Calculated properties

B4 ZnO, Al-for-Zn substitution adjacent to a Zn vacancy defect, charge 0, spin 1/2, about C1 symmetry, nucleus: Zn with 4 O at 1.97 to 1.98 Å, 4.81 Å from the atom with the most spin by HSE (remark: the isotropic part lacks core polarization) → isotropic hyperfine coupling constant of ⁶⁷Zn -1.64 MHz, axial component (A∥ − A_iso)/2 of the ⁶⁷Zn hyperfine tensor 0.33 MHz
ZnGaInO₄ (P2/m), Cr-for-Ga substitution, Ga and Zn ordered in rows, charge +2, spin 1/2, about Cs symmetry, nucleus: Zn with 4 O at 1.95 to 2.02 Å, 3.31 Å from the atom with the most spin, mean of 2 alike by HSE (remark: the isotropic part lacks core polarization) → isotropic hyperfine coupling constant of ⁶⁷Zn 2.97 MHz, axial component (A∥ − A_iso)/2 of the ⁶⁷Zn hyperfine tensor 0.24 MHz